Calculations on Pd substituting for Ag in AgAl5 in C2/m (1 in 6) with PET-OMAD-S (machine-learned potential) yield a substitution energy of -1.5 eV.